Simulation summary

## wurtzite GaN, Sr_{Ga}, charge 0, spin 1/2, about Cs symmetry, nucleus: N with 4 Ga at 1.92 to 1.96 Å, 2.82 Å from the atom with the most spin, mean of 2 alike
HSE06 hybrid DFT results
nitrogen-14 hyperfine interaction tensor eigenvalue closest to zero: 1.21 MHz
intermediate-magnitude principal value of the ¹⁴N hyperfine tensor: 1.22 MHz
largest-magnitude principal value of the ¹⁴N hyperfine tensor: 9.98 MHz
core-polarization contribution to the ¹⁴N isotropic hyperfine coupling constant: -2.82 MHz

## zinc-blende GaAs (F-43m), N on As's site next to O on As's site, charge 0, spin 1/2, about Cs symmetry, nucleus: N with 4 Ga at 2.03 to 2.07 Å, part of the defect, 2.07 Å from the atom with the most spin
HSE06 hybrid DFT results
remark: this charge is never the stable one
nitrogen-14 hyperfine interaction tensor eigenvalue closest to zero: 32.2 MHz
intermediate-magnitude principal value of the ¹⁴N hyperfine tensor: 32.2 MHz
largest-magnitude principal value of the ¹⁴N hyperfine tensor: 43.4 MHz
core-polarization contribution to the ¹⁴N isotropic hyperfine coupling constant: -3.37 MHz